DFT results

r2SCAN+rVV10 run on Cd2SiTe4 [I-42m, #121] finished: electron density of states mass = 0.85 m_e, effective density of conduction states at 300 K = 2e+19 per cm³, distance to the next conduction band = 0.55 eV, hole mass = 0.72 m_e, hole density of states mass = 1.2 m_e, effective density of valence states at 300 K = 3.5e+19 per cm³
DFT (r2SCAN) run on Li3Sr2C6O6N6F [P63/m, #176] finished: electron density of states mass = 11 m_e, effective density of conduction states at 300 K = 9.8e+20 per cm³, distance to the next conduction band = 0.00 eV, hole mass = 4.5 m_e, hole density of states mass = 8.1 m_e, effective density of valence states at 300 K = 5.8e+20 per cm³
DFT (r2SCAN) run on CsNa3Li12Ge4O16 [I4/m, #87] finished: electron density of states mass = 0.50 m_e, effective density of conduction states at 300 K = 9e+18 per cm³, distance to the next conduction band = 1.51 eV, hole mass = 4.4 m_e, hole density of states mass = 5.6 m_e, effective density of valence states at 300 K = 3.3e+20 per cm³
r2SCAN+U run on Zn3FeInO6 [R3m, #160] finished: electron density of states mass = 0.84 m_e, effective density of conduction states at 300 K = 1.9e+19 per cm³, distance to the next conduction band of its spin = 0.48 eV, hole mass = 2.3 m_e, hole density of states mass = 4.2 m_e, effective density of valence states at 300 K = 2.2e+20 per cm³